Relaxed structures from a DFT study of an O vacancy near the interface of orthorhombic HfO2(100) on amorphous Al2O3

They can include metastable forms and reference structures, such as a clean host or a free molecule. Learned potentials proposed many of the starting structures, and made any amorphous part.

A periodic cell (Al108Hf100O361, charge +1, net moment 1 μB), relaxed in HSE06:
569
Lattice="11.312 11.2991 0 -11.2096 11.2991 0 0 0 24.4026" pbc="T T T"
O 7.147 15.249 0.04
O -7.656 8.153 0.112
O 3.615 8.155 0.107
O -3.769 8.665 0.11
O 7.496 8.669 0.105
O -6.764 10.722 0.09
O 4.495 10.736 0.085
O -5.039 12.895 0.097
O 6.239 12.889 0.087
O 1.432 14.703 0.144
O -4.128 15.264 0.07
O 1.396 3.401 0.174
O -2.67 6.099 0.163
O -6.537 15.779 0.227
O 4.733 15.77 0.228
O -2.614 17.393 0.156
O -1.213 10.054 0.375
O -1.151 21.337 0.365
O -0.172 6.466 0.529
O -9.421 10.963 0.497
O 1.818 10.966 0.524
O -2.299 13.475 0.464
O 9.001 13.482 0.485
O -0.115 17.758 0.511
Hf 6.398 11.069 0.941
Hf -4.863 11.075 0.954
Hf -2.43 4.244 1.14
Hf 4.133 6.373 1.053
Hf -9.312 12.958 1.13
Hf 1.953 12.967 1.118
Hf -2.379 15.542 1.144
Hf 4.19 17.664 1.051
Hf -0.2 8.333 1.22
Hf -0.148 19.619 1.212
Hf 1.067 5.071 1.422
Hf 1.125 16.363 1.407
Hf -3.731 7.198 1.506
Hf -8.011 9.696 1.468
Hf 3.246 9.7 1.456
Hf -1.371 11.924 1.549
Hf 9.891 11.921 1.548
Hf -5.694 14.338 1.463
Hf 5.576 14.327 1.456
Hf -3.683 18.493 1.496
O -7.446 13.103 1.81
O 3.819 13.104 1.811
O -3.116 10.907 1.968
O 8.149 10.9 1.957
O -0.659 4.031 2.076
O 1.542 8.564 2.072
O -0.603 15.322 2.062
O 1.591 19.865 2.065
O -5.353 6.162 2.227
O 5.908 6.155 2.221
O -1.831 7.909 2.412
O -1.776 19.205 2.402
O 0.435 1.146 2.484
O 2.803 5.633 2.518
O -6.172 10.184 2.459
O 5.09 10.182 2.451
O 0.486 12.45 2.481
O 2.856 16.93 2.511
O -3.913 14.707 2.556
O 7.35 14.707 2.55
O -7.403 7.97 2.718
O 3.86 7.969 2.713
O -5.165 12.51 2.685
O 6.103 12.505 2.678
O 1.63 3.388 2.771
O -2.918 5.65 2.78
O -0.714 10.244 2.836
O 1.687 14.687 2.755
O -2.865 16.95 2.773
O -0.662 21.539 2.837
O 0.402 6.363 3.121
O -4.167 8.516 3.114
O 7.094 8.511 3.105
O -8.603 10.89 3.127
O 2.662 10.884 3.131
O 0.453 17.663 3.106
O -1.835 13.067 3.207
O 9.429 13.058 3.213
O -6.33 15.229 3.227
O 4.936 15.228 3.221
Hf -2.475 9.623 3.693
Hf 8.783 9.621 3.685
Hf -6.871 11.933 3.713
Hf 4.392 11.933 3.705
Hf -0.148 2.884 3.767
Hf -4.68 5.107 3.846
Hf 2.121 7.4 3.773
Hf -0.091 14.181 3.759
Hf -4.629 16.408 3.845
Hf 2.171 18.696 3.77
Hf 3.065 4.071 4.111
Hf -1.406 6.34 4.074
Hf -5.94 8.613 4.086
Hf 5.32 8.614 4.079
Hf -10.448 10.85 4.098
Hf 0.817 10.851 4.094
Hf -3.675 13.132 4.072
Hf 7.587 13.132 4.07
Hf 3.122 15.366 4.103
Hf -1.353 17.639 4.067
O 0.952 8.815 4.649
O -3.559 11.065 4.628
O 7.704 11.064 4.621
O -8.036 13.307 4.627
O 3.225 13.306 4.62
O 1.006 20.113 4.646
O -1.289 4.311 4.667
O -5.822 6.576 4.7
O 5.436 6.577 4.696
O -1.238 15.61 4.656
O 0.158 1.289 5.115
O 2.411 5.816 5.119
O -2.074 8.081 5.077
O -6.579 10.36 5.105
O 4.684 10.361 5.1
O 0.209 12.588 5.11
O 2.466 17.113 5.112
O -2.019 19.38 5.068
O -4.297 14.831 5.173
O 6.967 14.831 5.176
O -5.427 12.594 5.346
O 5.836 12.594 5.34
O 1.308 3.538 5.387
O -3.194 5.808 5.361
O -7.711 8.089 5.358
O 3.55 8.092 5.353
O -0.927 10.332 5.404
O 10.338 10.332 5.407
O 1.361 14.837 5.375
O -3.142 17.108 5.352
O -0.188 6.549 5.819
O -4.67 8.824 5.81
O 6.593 8.825 5.801
O -9.179 11.049 5.835
O 2.081 11.05 5.833
O -2.408 13.323 5.82
O 8.852 13.323 5.824
O -6.892 15.582 5.846
O 4.371 15.58 5.841
O -0.132 17.848 5.809
Hf -2.55 4.069 6.396
Hf 4.209 6.339 6.388
Hf -0.297 8.598 6.379
Hf -4.775 10.859 6.372
Hf 6.486 10.858 6.366
Hf -9.266 13.081 6.386
Hf 1.996 13.082 6.38
Hf -2.498 15.368 6.389
Hf 4.263 17.636 6.389
Hf -0.244 19.896 6.377
Hf 0.96 5.121 6.719
Hf -3.528 7.388 6.707
Hf -8.011 9.654 6.731
Hf 3.25 9.654 6.727
Hf -1.269 11.909 6.708
Hf 9.991 11.909 6.711
Hf -5.739 14.158 6.733
Hf 5.525 14.157 6.733
Hf 1.013 16.419 6.712
Hf -3.476 18.688 6.699
O 6.052 6.23 7.247
O -0.728 3.962 7.3
O -5.209 6.228 7.254
O 1.528 8.541 7.289
O -2.977 10.771 7.301
O 8.285 10.769 7.296
O -7.445 12.997 7.295
O 3.819 12.995 7.287
O -0.675 15.26 7.29
O 1.58 19.841 7.288
O 0.465 1.112 7.719
O 2.732 5.644 7.7
O -1.76 7.923 7.748
O 0.517 12.411 7.714
O -3.966 14.699 7.743
O 2.785 16.942 7.697
O -1.709 19.222 7.739
O -6.216 10.165 7.779
O 5.045 10.164 7.773
O 7.297 14.699 7.755
O 1.61 3.371 8.03
O -2.841 5.644 7.967
O -7.369 7.915 7.974
O 3.891 7.915 7.969
O -0.643 10.156 7.997
O -5.084 12.437 8.006
O 6.18 12.437 8.001
O 1.663 14.67 8.019
O -2.789 16.942 7.956
O -0.591 21.454 7.998
O 7.16 8.471 8.448
O 0.445 17.556 8.442
O 0.392 6.256 8.452
O -4.1 8.473 8.455
O 2.698 10.75 8.492
O -8.563 10.752 8.496
O -1.831 13.047 8.472
O 9.429 13.045 8.478
O -6.314 15.253 8.483
O 4.949 15.254 8.48
Hf -0.191 2.842 9.023
Hf -4.657 5.127 8.994
Hf 2.121 7.351 8.981
Hf -2.431 9.668 9.048
Hf 8.828 9.668 9.044
Hf -6.832 11.868 9.023
Hf 4.429 11.867 9.017
Hf -0.138 14.142 9.016
Hf -4.604 16.426 8.985
Hf 2.172 18.649 8.981
Hf -1.413 6.357 9.339
Hf -10.43 10.763 9.284
Hf 0.833 10.762 9.282
Hf 3.144 15.288 9.346
Hf -1.361 17.654 9.329
Hf 3.093 3.987 9.352
Hf -5.889 8.535 9.387
Hf 5.371 8.532 9.381
Hf -3.632 13.13 9.4
Hf 7.627 13.131 9.404
O -5.908 6.496 9.82
O 5.349 6.492 9.815
O 0.937 8.756 9.908
O -8.02 13.247 9.926
O 3.237 13.246 9.911
O 0.992 20.057 9.906
O -1.229 4.331 9.989
O -3.571 11.104 9.958
O 7.692 11.107 9.954
O -1.18 15.63 9.976
O 2.436 5.715 10.227
O 2.488 17.016 10.223
O 0.194 1.189 10.284
O 0.247 12.489 10.278
O -4.221 14.87 10.325
O 7.026 14.868 10.35
O -1.999 8.085 10.399
O -1.946 19.383 10.387
O -3.231 5.849 10.523
O -6.535 10.299 10.489
O 4.726 10.296 10.481
O -3.18 17.15 10.51
O -7.748 8.029 10.636
O 3.511 8.028 10.628
O -0.986 10.382 10.596
O 10.273 10.381 10.595
O 1.304 3.459 10.696
O -5.491 12.628 10.683
O 5.769 12.626 10.671
O 1.357 14.76 10.686
O -4.532 8.846 11.008
O 6.731 8.847 10.998
O -2.364 13.314 11.148
O -0.195 6.581 11.178
O -9.167 10.877 11.18
O 2.095 10.88 11.174
O 8.896 13.316 11.155
O -6.879 15.52 11.217
O 4.386 15.526 11.201
O -0.14 17.881 11.165
Hf -9.341 12.854 11.496
Hf 1.924 12.856 11.489
Hf -2.662 4.136 11.632
Hf 4.079 6.256 11.6
Hf -0.248 8.707 11.623
Hf -2.618 15.431 11.618
Hf 4.136 17.555 11.602
Hf -0.199 20.003 11.616
Hf -4.767 10.811 11.673
Hf 6.492 10.811 11.667
Hf 0.796 5.027 11.879
Hf -3.422 7.378 11.944
Hf 0.852 16.328 11.869
Hf -3.374 18.674 11.929
Hf -7.883 9.508 12.089
Hf 3.378 9.507 12.083
Hf -1.237 11.904 12.136
Hf 10.021 11.901 12.143
Hf -5.905 14.018 12.191
Hf 5.385 14.034 12.17
O -5.379 6.78 12.338
O 5.878 6.781 12.326
O -0.85 4.085 12.647
O -0.803 15.389 12.626
O 2.357 5.886 12.72
O -2.867 10.631 12.666
O 8.39 10.621 12.662
O -7.816 13.242 12.74
O 3.461 13.266 12.71
O 2.412 17.189 12.713
O 1.49 8.496 12.762
O 1.538 19.792 12.767
O 0.398 1.616 12.906
O 0.449 12.921 12.898
O -4.133 14.675 12.929
O 7.146 14.684 12.947
O -2.95 5.681 13.081
O -1.616 8.056 13.106
O -0.205 10.303 13.083
O -2.909 16.972 13.063
O -1.573 19.34 13.082
O -0.16 21.594 13.081
O -6.073 9.778 13.17
O 5.194 9.775 13.16
O -5.116 12.217 13.176
O 6.15 12.224 13.163
O -7.459 7.682 13.398
O 3.798 7.684 13.388
O -3.9 8.219 13.817
O 7.363 8.192 13.818
O -1.863 1.935 13.897
Al -0.329 2.944 13.934
O 1.371 3.833 13.911
Al -5.655 7.761 13.873
Al 5.601 7.753 13.866
O -8.415 10.399 13.877
O 2.855 10.407 13.865
O -1.82 13.241 13.883
Al -0.287 14.252 13.912
O 1.418 15.143 13.88
Al 2.101 7.133 14.018
Al -2.613 9.475 14.041
Al 8.642 9.459 14.035
Al 2.154 18.429 14.016
Al 2.948 14.18 14.141
O -6.813 15.039 14.134
O 4.467 15.08 14.092
Al 1.188 9.88 14.158
Al -8.332 14.137 14.185
Al 1.229 21.162 14.157
Al -3.331 14 14.323
Al 7.952 14.014 14.34
O 0.315 6.337 14.441
O 0.37 17.634 14.425
Al -3.59 5.713 14.723
Al -1.116 7.332 14.714
Al -3.566 17.012 14.697
Al -1.08 18.6 14.685
O 5.895 6.046 14.773
O -5.338 6.06 14.79
Al -4.844 11.621 14.798
Al 6.426 11.631 14.786
Al -7.074 9.915 14.978
Al 4.201 9.918 14.965
Al 4.454 5.124 15.178
O -3.504 10.518 15.229
O 7.749 10.506 15.214
Al 4.526 16.436 15.17
O 2.753 5.794 15.341
O 1.573 8.396 15.263
O 2.809 17.083 15.338
O 1.631 19.683 15.271
O -3.187 4.117 15.414
Al 0.968 4.935 15.383
O -1.267 9.028 15.382
O -3.173 15.414 15.381
Al 1.021 16.229 15.364
O -1.22 20.287 15.356
O -6.033 8.489 15.471
O 5.232 8.485 15.459
O -4.256 13.1 15.468
O 7.014 13.108 15.466
O 2.433 13.393 15.523
O -0.487 3.831 15.583
O -10.51 10.913 15.603
O 0.776 10.949 15.599
O -8.874 13.339 15.557
O -0.45 15.151 15.55
O -2.365 6.58 15.718
O -2.316 17.84 15.704
O -6.214 11.277 15.787
O 5.055 11.283 15.769
O -8.065 9.939 16.508
O 3.222 9.923 16.488
Al -9.567 12.134 16.501
Al 1.745 12.19 16.468
Al -0.259 21.198 16.545
Al -0.276 9.935 16.556
Al -1.887 15.296 16.604
Al -1.911 3.955 16.658
O 4.426 4.849 16.935
Al 2.211 8.616 16.915
Al 8.159 10.249 16.906
Al -3.063 10.268 16.913
O 4.492 16.159 16.924
Al 2.248 19.913 16.924
Al -5.163 8.113 16.964
Al 6.077 8.104 16.962
O 1.164 5.216 17.205
Al -3.914 13.286 17.153
Al 7.34 13.283 17.156
O -2.166 13.633 17.223
O 1.213 16.496 17.188
O -2.227 2.305 17.294
O -3.434 8.605 17.302
O 7.816 8.578 17.279
Al 2.917 5.652 17.444
O -4.63 6.436 17.419
O 9.755 10.826 17.395
O -1.471 10.879 17.423
Al 2.965 16.935 17.419
O -4.598 17.725 17.401
Al -6.926 10.958 17.47
Al 4.343 10.961 17.454
Al -2.727 6.861 17.639
Al -2.701 18.143 17.622
O 3.101 7.37 17.739
O -3.923 11.595 17.737
O 7.307 11.586 17.711
O 0.556 12.708 17.7
O 3.126 18.655 17.743
O 0.429 1.289 17.762
O 0.728 9.155 17.784
O 2.858 11.947 17.835
O 0.756 20.447 17.801
O -5.942 9.38 17.897
O 5.333 9.393 17.891
O -8.421 11.945 17.886
O -4.797 14.49 17.912
O 6.469 14.497 17.913
Al -5.293 16.131 17.89
Al 5.97 16.138 17.896
O -2.275 5.066 17.979
O -2.283 16.349 17.964
Al -1.105 12.535 18.116
O -0.97 7.154 18.238
O -0.928 18.401 18.22
Al 10.049 12.438 18.25
Al 0.221 5.858 18.567
Al 0.269 17.103 18.561
O -6.181 11.567 18.998
O 5.091 11.568 19.006
Al -9.59 12.428 19.116
Al 1.698 12.388 19.134
O 3.099 5.344 19.274
Al 0.048 8.336 19.282
O 3.148 16.622 19.257
Al 0.062 19.571 19.252
Al -4.303 11.359 19.44
Al 6.925 11.413 19.42
O 1.222 7.006 19.455
O 1.252 18.262 19.462
Al -6.286 9.198 19.583
Al 4.994 9.237 19.583
O -3.308 6.8 19.711
Al 3.055 7.25 19.728
O -1.08 13.36 19.725
O 1.713 14.138 19.715
O -0.418 15.993 19.738
O 5.884 16.228 19.661
O -5.36 16.253 19.655
O -3.256 18.095 19.698
Al 3.097 18.491 19.71
O -1.054 2.145 19.765
O 1.714 2.8 19.787
O -0.417 4.752 19.776
O 4.977 7.493 19.843
O -8.063 9.188 19.785
O 3.215 9.2 19.814
Al -2.238 5.146 19.943
O -6.305 7.46 19.852
O 0.525 11.153 19.937
O 8.919 11.514 19.88
Al -2.215 16.419 19.922
O -1.472 8.891 20.122
O -10.539 11.234 20.123
O -2.543 11.45 20.092
O -1.427 20.192 20.093
Al 3.056 3.908 20.243
Al 3.096 15.166 20.211
O -3.156 3.708 20.297
Al -4.979 6.446 20.326
Al 6.283 6.476 20.325
O -4.878 9.966 20.344
O 6.445 9.99 20.333
O 6.888 12.911 20.341
O 4.494 14.119 20.296
O -6.759 14.18 20.341
O -3.12 14.957 20.282
Al 0.11 3.227 20.425
Al 4.463 12.373 20.427
O -4.531 12.903 20.36
Al 0.114 14.46 20.373
Al 6.317 14.663 20.439
O 2.787 11.865 20.497
Al -6.496 12.469 20.451
Al -4.934 14.726 20.476
Al -1.049 10.57 20.65
Al -2.666 13.238 20.626
Al 8.659 13.301 20.613
Al -9.221 10.113 20.732
Al 2.047 10.22 20.729
Al 10.275 10.548 20.655
O 0.822 20.201 20.939
O 0.82 8.926 20.958
Al -2.39 7.689 21.13
Al -2.337 18.976 21.119
O -1.928 17.268 21.538
O -1.972 5.991 21.558
O 3.03 7.171 21.783
O 3.048 18.478 21.781
O 2.508 4.314 21.922
O 5.038 11.606 21.94
O 2.567 15.583 21.904
O -3.554 8.707 22.029
O 7.72 8.691 22.023
O -6.228 11.592 21.963
O 0.228 2.778 22.124
O -4.866 6.242 22.062
Al -4.933 10.234 22.101
Al 6.313 10.273 22.085
O 0.258 14.042 22.085
O -4.82 17.545 22.059
O -4.974 14.815 22.283
O 6.264 14.803 22.257
O 0.466 6.351 22.436
Al 0.272 8.106 22.396
O -8.474 10.107 22.354
O 2.769 10.081 22.403
O -0.983 10.557 22.399
O 10.263 10.554 22.392
O -2.508 13.354 22.379
O 8.775 13.358 22.382
O 0.517 17.61 22.424
Al 0.331 19.361 22.398
O -5.988 8.859 22.539
O 5.282 8.878 22.525
Al 2.126 5.916 22.639
Al 2.181 17.181 22.627
Al -7.683 8.533 22.797
Al 3.584 8.54 22.786
Al 1.798 3.007 22.912
O -1.438 7.985 22.885
Al 1.832 14.276 22.883
O -1.377 19.264 22.868
Al -4.693 7.752 23.105
Al 6.565 7.764 23.096
Al -7.566 11.46 23.122
Al 3.689 11.452 23.097
Al -1.238 6 23.289
Al -1.195 17.277 23.275
Al -1.105 2.478 23.413
Al -2.444 9.565 23.4
Al 8.812 9.555 23.389
O -3.856 10.847 23.391
O 7.412 10.846 23.375
O -8.477 12.918 23.357
O 2.776 12.909 23.385
Al -3.914 13.786 23.421
Al -1.064 13.765 23.395
Al 7.322 13.782 23.368
Al -5.179 16.274 23.399
Al 6.082 16.26 23.384
O -1.254 4.226 23.776
O 0.818 8.916 23.825
Al 0.269 10.66 23.8
O -1.219 15.509 23.763
O 0.888 20.213 23.795
Al 0.32 21.954 23.794
O -0.142 1.108 24.222
O -0.102 12.417 24.225
O -5.369 6.66 24.316
O 5.896 6.672 24.315
O 2.482 17.12 24.349
O 2.419 5.83 24.361
